Q: What does r2SCAN meta-GGA give for LaNi2ScSn2 in P-3m1?
A: The nearest neighbours (Ni–Sn) is 2.58 Å, the nearest neighbours (Sc–Ni) is 2.85 Å and the nearest neighbours (La–Sn) is 3.33 Å.

Q: What does r2SCAN+rVV10 give for H8N3O2P in P21/c?
A: The nearest neighbours (N–H) is 1.02 Å and the nearest neighbours (P–O) is 1.51 Å.

Task: estimate the r2SCAN meta-GGA result for Rh2FeAl in P4/mmm.
Answer: nearest neighbours (Rh–Al) 2.58 Å and nearest neighbours (Rh–Fe) 2.58 Å

Task: estimate the r2SCAN meta-GGA result for Ru4PtGa5 in P4/mmm.
Answer: nearest neighbours (Ru–Ga) 2.54 Å and nearest neighbours (Pt–Ga) 2.69 Å